Calculated properties

At the B3LYP-D4/C-PCM with 12 explicit outer waters level, [Sr(C6H5O2)(H2O)7]+ in water (square antiprismatic, singlet, ligand bound by 1 phenolic O, protonated at phenolic O; ligand, in any protonation state: catecholate) shows an average of the Sr–O(Ar) bond lengths of 2.591 Å, a mean Sr–O(H2O) bond length of 2.679 Å, a nHB donated to outer-shell waters of 12 and a total number of HBs accepted from the outer solvating waters of 8.